According to DD-RSH-CAM, MgCdSSe (R3m) ((0001) biaxial strain, ε = -1.5%) has a calculated band gap Eg of 2.8 eV.
According to PET-OMAD-S (machine-learned potential), IrIn6 (P4/mmm) (remark: without LO-TO splitting) has a highest Γ-point phonon frequency of 168 cm⁻¹.
According to HSEsol, NaAlSe2S (Cm) has an electron band mass of 0.11 m₀.
According to DFT-LDA, Sn2Ge3S2Se3 (R3m) (uniaxial [0001] strain of -1.5%) (remark: doubtful: the gap is so narrow that the bands may be crossed or inverted) has a calculated band gap Eg of 0.1 eV.
According to GGA-PBEsol, Cd2YSbO6 (R3) (remark: without LO-TO splitting) has a highest Γ-point phonon frequency of 687 cm⁻¹.
At the r²SCAN level, Na2PbI4 (Cmmm) ((001) biaxial strain, ε = +1.2%) shows an a-axis length of 9.249 Å, a b-axis lattice constant of 13.19 Å, a length of lattice vector c of 4.569 Å, a volumetric mass density of 4.533 g/cm^3, a mean nearest-neighbour distance of 3.250 Å and a minimum first-shell distance around Na of 3.251 Å.
At the HSE level, IrGe2 (I4/mcm) shows a formation enthalpy of -0.2 eV/atom.
At the DD-r²SCANH level, Cd2MgTe3 (Imm2) shows a calculated direct band gap of 2.517 eV.